Calculated properties

Formula & Symmetry & System & Theory & Remark & Result & measured \\
\hline
(100)-oriented hafnia surface & Pmn2₁, No. 31 & 3.4 Å film & MS1 & - & calculated band-gap energy 4.50 eV & bulk HfO2 (amorphous): band gap 5.7 eV (electron energy loss spectroscopy) \\
Hf₃IrMn₂ & P4/mmm, No. 123 & - & DFT (r2SCAN) & - & a-axis lattice constant 3.182 angstrom; lattice parameter c 9.580 angstrom & - \\
Al₂GaInS₂SeTe & Pm, No. 6 & - & hybrid DFT (HSE06) & doubtful: it includes the strain energy of another functional's geometry & enthalpy of mixing ΔH_mix from the Pm end members In₃GaTeSeS₂ and Al₃GaTeSeS₂ -3.763 meV/atom & - \\
(100)-oriented InPdZr₆ surface & I4/mmm, No. 139 & 4.4 Å film & DFT (r2SCAN) & - & electronic density of states near the Fermi level (within about 0.2 eV) 1.024 states/eV per atom & - \\